Calculated properties

WSSe (space group P-6m2), at 4.5 GPa | optB88-vdW | volume 18 Å³ per atom
SnPt₂S₂Te₃Se, sheet, uniaxially strained by -1.2% along a shortest lattice vector | r²SCAN+rVV10 (remark: doubtful) | electron affinity 4.2 eV
KCd₄As₃ (space group R3̄m) | DFT (r2SCAN) | density of states within about 0.2 eV of the Fermi level 0.029 states/eV per atom
Cd4Te3Se (space group P-43m), +1% biaxial strain in the (111) plane, other dimensions held | DFT (LDA) | calculated smallest direct gap 0.150 eV
Sr₂ZnN₂ (space group I4/mmm), (100) in-plane biaxial strain of +2%, no out-of-plane cell relaxation | DFT (PBEsol) (remark: doubtful) | hole mass (harmonic mean over directions) 0.752 m_e
YScFe₄ (space group F4̄3m) | PW91 | magnetic moment 1.0 μB per atom
GaAl₂PAs₂ (space group Imm2), constrained to the InAl₂PAs₂ lattice | TPSS | calculated smallest direct gap 1.279 eV
ZrV₃Si₂Ge₂ (space group Pm) | SevenNet-l3i5 (machine-learned potential) | formation energy -0.4 eV per atom
Ta₂WMoP₄ (space group Pm) | PET-OMat-S (machine-learned potential) (remark: without LO-TO splitting) | highest zone-center phonon 405 cm⁻¹
Ta₆AlSiC₄ (space group P6̄m2) | PET-OMAD-S (machine-learned potential) (remark: without LO-TO splitting) | highest zone-center phonon 650 cm⁻¹
CuPt-ordered Ga₀.₅Al₀.₅As | DFT (PBE) (remark: doubtful) | static dielectric constant 15
ordered In₀.₅Ga₁.₅O₃ (space group R3), -1% biaxial strain parallel to (0001) | DFT (PBEsol) | strain normal to the (0001) plane 0.859 %
WS3 (space group P4/ncc) | rVV10 | calculated band gap 0.8 eV
ordered Cd₀.₇₅Mg₀.₂₅ (space group R3̄m) | DFT (PBE) | density 6.719 g/cm³ | mean distance from the Mg site to its 12 nearest neighbours 3.154 Å
ordered WS₁.₅Te₀.₅ (space group Imm2), uniaxially strained by +1% along [100] | rev-vdW-DF2 (remark: doubtful: the gap is so narrow that the bands may be inverted) | electron effective mass 0.43 electron masses
Au5Ag2 (space group R-3m) | EAM (force field) | shear modulus (Hill average) 30.86 GPa | Young's modulus (Hill average) 86.52 GPa | elastic constant C11 204.2 GPa | elastic constant C12 129.3 GPa | elastic constant C13 113.2 GPa | elastic constant C33 202.5 GPa
Cd₂AsPTe₆ (space group Cm), uniaxially strained by -0.75% along [010] | rev-vdW-DF2 | volume 33 Å³ per atom
Co₂Pd₃Ni₃Ge₈ (space group Pm), +1.6% biaxial strain parallel to (100) | DFT (PBEsol) | calculated band gap 0.0 eV
Hg₂SbI (space group P3m1) | SevenNet-0 (machine-learned potential) | lowest optical phonon at the zone centre (negative if imaginary) 20.22 cm⁻¹
Li₄CaCdSn₂ (space group R3̄m), constrained to the Li₄CaCdGe₂ lattice | DFT (PBEsol) | calculated band gap 0.0 eV
Hf₂ZrTiN₄ (space group P2/m) | LAK | density of states within about 0.2 eV of the Fermi level 0.383 states/eV per atom
LiAg₃ (space group I4/mmm), (001) in-plane biaxial strain of +1.5%, no out-of-plane cell relaxation | revPBE+D3(BJ) | density of states within about 0.2 eV of the Fermi level 0.294 states/eV per atom | mean Fermi velocity 10.76 10⁵ m/s
Ba₂TiSnO₆ (space group Pmm2) | hybrid DFT (HSE06) | calculated smallest direct gap 3.592 eV
Ni₃CuAl₄ (space group P4/mmm), uniaxially strained by +3% along [001] | EAM (force field) | energy relative to the unstrained cell -0.743 meV/atom | uniaxial stress, positive in tension -0.801 GPa
ZrSi₂O₆ (space group C222), constrained to the GeSi₂O₆ lattice | PW91 | electron effective mass 0.89 electron masses
Hf₂TiVO₈ (space group Cm) | DFT (PBEsol) | volume 13 Å³ per atom
Bi₅Sb₃Se₁₂ (space group Pm) | r²SCAN+rVV10 (remark: doubtful: it includes the strain energy of another functional's geometry) | formation energy -0.4 eV per atom
ordered ZnTe₀.₂₅Se₀.₇₅ (space group P4̄3m) | r²SCAN+D3(BJ) | lowest optical phonon at the zone centre (negative if imaginary) 66.83 cm⁻¹
Mg₂CdZn₃O₆ (space group Cm), uniaxially strained by -0.75% along [001] | DFT (r2SCAN) | electron effective mass 0.25 electron masses
ordered Hf₂Al₀.₅Ga₀.₅ (space group P4/mcc) | DFT (PBEsol) | density of states within about 0.4 eV of the Fermi level 0.950 states/eV per atom | energy relative to the I422 order 4.344 meV/atom
BAl₅N₅As (space group P3m1) | DFT (LDA) (remark: doubtful: it includes the strain energy of another functional's geometry) | formation energy -1.3 eV per atom
CsGaF₄ (space group I4̄m2) | DFT (r2SCAN) | lowest optical phonon at the zone centre (negative if imaginary) -45.34 cm⁻¹ | mean electronic relative permittivity 2.010 | long-wavelength refractive index (mean over directions) 1.418 | birefringence (extraordinary less ordinary index) 0.007